Calculated properties

| crystal | case | method | remark | stable charge state with the Fermi level at the VBM of monolayer MoS2 [e] | stable charge state with the Fermi level at the conduction band minimum of monolayer MoS2 [e] |
|---|---|---|---|---|---|
| oxygen interstitial (O_i) in the vicinity of the monolayer MoS2/a-HfO2 interface | 3.7 Å deep in the a-HfO2 layer measured from interface 2, with bonds to 1 Hf and 1 O when charged +1, and to 3 Hf when charged -2 | r²SCAN+rVV10 | one site in one model; shallow levels aren't counted; the defect moves or rebonds away from this site; its depth differs with its charge | 0.00 | -2 |
| V_S–N complex near the a-SiO2/1L-MoS2 interface | 1.5 Å from interface 1, on the MoS2 monolayer side | HISS | one site in one model; shallow levels aren't counted | 0.00 | -1 |
| missing sulfur atom with 2 added hydrogen atoms near the monolayer-MoS2/amorphous-Al2O3 interface | 1.5 Å from interface 1, on the MoS2 monolayer side | TASK | one site in one model; shallow levels aren't counted | 2 | 0.00 |